Formula & Space group & System & Functional & Remark & Result \\
\hline
Mo₃ReS₄Se₄ & P3m1 & (0001) in-plane biaxial strain of +1% & GFN1-xTB (tight binding) & doubtful: it relaxed to a cell whose proportions differ from the given one's by over 8% & density of states within about 0.4 eV of the Fermi energy 0.269 states/eV per atom; E_strained − E_unstrained 1.697 meV per atom; average in-plane normal stress (+ tensile, − compressive) 1.596 GPa \\
MnPt₅Ni₆ & P4/mmm & - & PBEsol & - & lattice constant a 2.677 angstrom; lattice parameter c 21.15 angstrom; crystal density 15.14 g cm⁻³; average nearest-neighbour interatomic distance 2.573 angstrom \\